tetragonal Al₂Te₅ in I4/m by HSE06 -> computed electronic band gap 1.79 eV
Sc6MgAl5 in Cmmm by r2SCAN -> maximum ρλ over the transport axes 27.1 ×10⁻¹⁶ Ω m²
monoclinic Li₂NiP₄O₁₂ in Cc by r2SCAN+U -> Js 0.096 T
monoclinic Ag₂HgSnSe₂S₂ in C2 by r2SCAN+rVV10 -> elastic tensor component C44 17.3 GPa, elastic tensor component C55 11.2 GPa, elastic tensor component C66 18.5 GPa, elastic tensor component C15 -4.3 GPa, elastic tensor component C25 -0.7 GPa, elastic tensor component C35 5.4 GPa